DFT results

## Zn + Pd system (two neutral atoms in free space), lowest-energy electronic solution found, vs. two non-interacting atoms
scalar-relativistic PBE0 results
remark: not checked against measurements
interatomic potential energy U(r) at r = 0.7 Å: 615.5 eV
interatomic potential energy U(r) at r = 0.8 Å: 369.7 eV
interatomic potential energy U(r) at r = 0.9 Å: 231.0 eV
interatomic potential energy U(r) at r = 1 Å: 146.5 eV
interatomic potential energy U(r) at r = 1.1 Å: 93.45 eV
interatomic potential energy U(r) at r = 1.2 Å: 59.39 eV

## an isolated pair of neutral B and Ga atoms, lowest electronic state found, relative to the separate atoms
scalar-relativistic MP2 results
remark: not checked against measurements
interatomic potential energy U(r) at r = 0.8 Å: 67.26 eV
interatomic potential energy U(r) at r = 0.9 Å: 43.16 eV
interatomic potential energy U(r) at r = 1 Å: 28.24 eV
interatomic potential energy U(r) at r = 1.1 Å: 18.49 eV
interatomic potential energy U(r) at r = 1.2 Å: 11.62 eV
interatomic potential energy U(r) at r = 1.3 Å: 7.185 eV

## Ar + Ag system (two neutral atoms in free space), lowest-energy electronic solution found, vs. two non-interacting atoms
scalar-relativistic r2SCAN results
remark: not checked against measurements
interatomic potential energy U(r) at r = 2 Å: 2.104 eV
interatomic potential energy U(r) at r = 2.2 Å: 0.968 eV
interatomic potential energy U(r) at r = 2.4 Å: 0.450 eV
interatomic potential energy U(r) at r = 2.6 Å: 0.205 eV
interatomic potential energy U(r) at r = 2.8 Å: 0.087 eV
interatomic potential energy U(r) at r = 3 Å: 0.030 eV

## Na + P system (two neutral atoms in free space), lowest-energy electronic solution found, vs. two non-interacting atoms
scalar-relativistic PBE0 results
remark: not checked against measurements
interatomic potential energy U(r) at r = 0.1 Å: 12194.0 eV
interatomic potential energy U(r) at r = 0.125 Å: 8562.0 eV
interatomic potential energy U(r) at r = 0.15 Å: 6320.3 eV
interatomic potential energy U(r) at r = 0.2 Å: 3739.7 eV
interatomic potential energy U(r) at r = 0.25 Å: 2356.8 eV
interatomic potential energy U(r) at r = 0.3 Å: 1563.5 eV

## He + Pb system (two neutral atoms in free space), lowest-energy electronic solution found, vs. two non-interacting atoms
scalar-relativistic ωB97M-V results
remark: not checked against measurements; lacks spin-orbit coupling, which matters here
interatomic potential energy U(r) at r = 0.6 Å: 169.4 eV
interatomic potential energy U(r) at r = 0.7 Å: 104.5 eV
interatomic potential energy U(r) at r = 0.8 Å: 66.62 eV
interatomic potential energy U(r) at r = 0.9 Å: 43.09 eV
interatomic potential energy U(r) at r = 1 Å: 28.08 eV
interatomic potential energy U(r) at r = 1.1 Å: 18.44 eV

## He + Sr system (two neutral atoms in free space), lowest-energy electronic solution found, vs. two non-interacting atoms
scalar-relativistic CCSD(T) results
remark: not checked against measurements
interatomic potential energy U(r) at r = 0.7 Å: 78.64 eV
interatomic potential energy U(r) at r = 0.8 Å: 52.09 eV
interatomic potential energy U(r) at r = 0.9 Å: 35.94 eV
interatomic potential energy U(r) at r = 1 Å: 25.37 eV
interatomic potential energy U(r) at r = 1.1 Å: 18.04 eV
interatomic potential energy U(r) at r = 1.2 Å: 12.82 eV

## an isolated pair of neutral K and Tc atoms, lowest electronic state found, relative to the separate atoms
scalar-relativistic Hartree-Fock results
remark: not checked against measurements
interatomic potential energy U(r) at r = 1.2 Å: 57.47 eV
interatomic potential energy U(r) at r = 1.3 Å: 40.22 eV
interatomic potential energy U(r) at r = 1.4 Å: 28.41 eV
interatomic potential energy U(r) at r = 1.5 Å: 20.22 eV
interatomic potential energy U(r) at r = 1.6 Å: 14.57 eV
interatomic potential energy U(r) at r = 1.8 Å: 8.163 eV

## isolated neutral Sr–Sr atom pair, lowest-energy electronic solution found, vs. two non-interacting atoms
scalar-relativistic LDA results
remark: not checked against measurements
interatomic potential energy U(r) at r = 1.3 Å: 67.72 eV
interatomic potential energy U(r) at r = 1.4 Å: 47.94 eV
interatomic potential energy U(r) at r = 1.5 Å: 34.35 eV
interatomic potential energy U(r) at r = 1.6 Å: 24.74 eV
interatomic potential energy U(r) at r = 1.8 Å: 13.01 eV
interatomic potential energy U(r) at r = 2 Å: 7.202 eV